First-principles data

In experiments on undoped BaMoO4 (scheelite, I41/a), the optical gap is 4.5 eV (powder, ball-milled 5 h at 500 rpm, crystallite size 24 nm, UV-Vis absorption). At the HSE level, Co substituting for Mo in scheelite-type BaMoO4 (space group I41/a) (1 in 4) shows a calculated widest band gap in the vicinity of the Fermi level of 2.203 eV, a calculated ε(lowest unoccupied) − ε(highest occupied) of 2.203 eV, a net spin magnetic moment per cell of 3 μ_B and a max. atomic spin moment ms of 1.849 μ_B.

At the rVV10 level, a neutral vacant Hf site (site 3 of 4) in Hf4SnSe9Te (space group Cm) (periodic cell with 30 atoms) shows a density of states within about 0.4 eV of the Fermi energy of 0.352 states/eV per atom.

According to HSE, the (001) surface of layered perovskite Sr2RuO4 (space group I4/mmm) (6.3 Å film) has a density of states within about 0.2 eV of the Fermi energy of 0.391 states/eV per atom.

At the r²SCAN level, the (0001) surface of PuCl3 (space group P63/m) (8.3 Å film) (remark: doubtful: it includes the strain energy of another functional's geometry) shows an E_surf of 0.20 J m⁻².

According to GGA-PBEsol, a (11-20)-oriented surface of Ti2Co3Al2 (space group R3m) (6.9 Å slab) (remark: doubtful: two programs disagree under PBEsol) has a spin polarization ratio near the Fermi energy of -11.23 %.

At the GGA-PBEsol level, a neutral vacant Ir site (site 1 of 2) in Ti2MnIr2NiAl2 (space group P-4m2) (periodic cell with 32 atoms) shows a density of states within about 0.4 eV of the Fermi energy of 0.643 states/eV per atom.

According to evGW0@PBEsol, CoAsO4 (space group Pnc2) has a calculated widest band gap in the vicinity of the Fermi level of 1.827 eV and a calculated ε(lowest unoccupied) − ε(highest occupied) of 1.827 eV.

At the r²SCAN level, a (100)-oriented surface of Pd4AgSn (space group C2/m) (12.6 Å slab) shows a workfunction of 4.43 eV.

At the HSE level, a Ca-on-Lu substitution in LuCuIn (space group P31m) (1 of 9 replaced) shows a substitution energy of 0.55 eV.

According to r²SCAN, neutral O in an interstitial position in Ta8W (space group I4/mmm) (W-rich limit, 27-atom supercell) has an E_form of -3.19 eV.

According to HSE, a sheet of MnGeTe3 (space group R-3) (1 ML) has a density of states within about 0.2 eV of the Fermi energy of 0.422 states/eV per atom, a spin polarization ratio near the Fermi energy of 99.84 % and a max. atomic spin moment ms of 4.436 μ_B.

According to r²SCAN, a (110)-oriented surface of VNi2Al3 (space group P4/mmm) (7.8 Å slab) has a workfunction of 4.65 eV.

According to GGA-PBEsol, a (11-20)-oriented surface of Sr2NiGe (space group R3m) (10.5 Å slab) has a workfunction of 2.88 eV.

At the MGGAC level, the (100) surface of Ru2Si (space group C2/m) (4.9 Å film) shows a workfunction of 4.11 eV.

According to HSE06+D3, MgGa2Te4 (space group R-3m) has a cell length a of 4.216 angstrom, a lattice parameter c of 42.14 angstrom, a density ρ of 5.176 g/cc, an average nearest-neighbor distance of 2.625 angstrom and a mean interlayer d-spacing of 14.05 angstrom.

At the PBEsol+DMFT level, Rh substituting for Zn in zinc-blende ZnS (space group F-43m) (6.25% Rh) shows a largest local d moment surviving at long times in the paramagnet of 2.300 μ_B and a max. instantaneous d moment of 2.417 μ_B.

According to HSE, a (110)-oriented surface of Sc2IrAg (space group Fm-3m) (6.9 Å slab) has a density of states within about 0.2 eV of the Fermi energy of 0.668 states/eV per atom.

At the HISS level, a (11-20)-oriented surface of Ti2GaN (space group R3m) (7.4 Å slab) (remark: doubtful: it includes the strain energy of another functional's geometry) shows an E_surf of 2.29 J m⁻².

At the SCAN+rVV10 level, a (100)-oriented surface of SrPtAl2Si (space group I4mm) (10.5 Å slab) shows a workfunction of 3.99 eV.

According to GGA-PBEsol, a (10-10)-oriented surface of Ge2Si (space group P-3m1) (10.3 Å slab, dangling bonds saturated with H) has an electron affinity χ of 3.57 eV.

According to r²SCAN, a Li-on-Ge substitution in phenacite-type germanium nitride (1 of 18 replaced) (remark: doubtful) has a substitution energy of 4.54 eV.

According to r2SCAN+SOC, neutral interstitial S in ordered Hg0.75Zn0.25S (space group P-43m) (periodic cell with 32 atoms) has a calculated widest band gap in the vicinity of the Fermi level of 0.246 eV and a calculated ε(lowest unoccupied) − ε(highest occupied) of 0.246 eV.

At the GGA-PBEsol level, CuMnSnSe4 (space group Imma) shows a density of states within about 0.4 eV of the Fermi energy of 0.386 states/eV per atom, a spin polarization ratio near the Fermi energy of -4.18 % and a max. atomic spin moment ms of 3.069 μ_B.

According to GGA-PBEsol, a P-on-O substitution (3-fold site) in sodalite-type tetracalcium trialuminate (1 of 26 replaced) has a net spin magnetic moment per cell of 1 μ_B and a max. atomic spin moment ms of 0.427 μ_B.